Calculated properties

crystal; space group; system; theory; remark; result
CuGaSn; F-43m; -; r²SCAN; without LO-TO splitting; highest zone-center phonon frequency 169 cm⁻¹
BaBi2O6; P-31m; -; WC; doubtful: it includes the strain energy of another functional's geometry; formation energy -1.4 eV per atom
RbGe2N2I3; Pmmn; -; GGA-PBEsol; without LO-TO splitting; highest zone-center phonon frequency 676 cm⁻¹
In2Al2AsP3; P3m1; -; r²SCAN; -; lowest optical phonon at the zone centre (negative if imaginary) 45.16 cm⁻¹
Ba2Cu3S5; Cmmm; (001) plane strained biaxially by +3%; GGA-PBEsol; without LO-TO splitting; highest zone-center phonon frequency 336 cm⁻¹
ScAg2Ga; P4/mmm; -; GGA-PBEsol; -; "elastic constant C13 76.62 GPa; elastic constant C33 148.7 GPa; elastic constant C44 13.90 GPa; Drude plasma energy (mean over directions) 4.813 eV; Drude plasma energy (in the basal plane) 5.303 eV; Drude plasma energy (along c) 3.639 eV"
Na2Cu2ZrS4; C2/m; -; SevenNet-0 (machine-learned potential); -; formation energy -1.0 eV per atom
NbMnRu2; P4/mmm; -; PBEsol+DMFT; -; "largest lasting moment of a d shell in the paramagnet 3.579 μB; largest instantaneous moment of a d shell 3.753 μB"